First-principles data

r2SCAN+rVV10 run on orthorhombic Sc2GeAs in Cmcm, #63 finished: magnetic moment = 0.00 Bohr magnetons per atom
r2SCAN run on MnAl4 in I4/m finished: magnetic moment = 0.00 Bohr magnetons per atom
r2SCAN run on monoclinic Ni2Hf2P3 in C2/m, #12 finished: magnetic moment = 0.00 Bohr magnetons per atom
r2SCAN+U run on triclinic Fe9Ca4O17 in P1, #1 (remark: the magnetic order is undecided) finished: magnetic moment = 0.00 Bohr magnetons per atom
PBEsol run on Li2PdIn in F-43m finished: magnetic moment = 0.00 Bohr magnetons per atom
r2SCAN+U run on monoclinic V3Na3O8 in C2/c, #15 finished: magnetic moment = 0.00 Bohr magnetons per atom
r2SCAN run on Ba2Zn5Ge3 in Ibam finished: magnetic moment = 0.00 Bohr magnetons per atom
rev-vdW-DF2 run on tetragonal Zr2SiAsPo2 in P-4m2, #115 finished: magnetic moment = 0.00 Bohr magnetons per atom
PBEsol run on CdSnSb2 in I-42d finished: magnetic moment = 0.00 Bohr magnetons per atom
r2SCAN+U run on GaNbI8 in C2/m finished: magnetic moment = 0.00 Bohr magnetons per atom
r2SCAN+U run on Mn2SiO4 in Pnma finished: magnetic moment = 0.00 Bohr magnetons per atom
r2SCAN+rVV10 run on monoclinic phosphorus oxynitride (PON) in Cc, #9 finished: magnetic moment = 0.00 Bohr magnetons per atom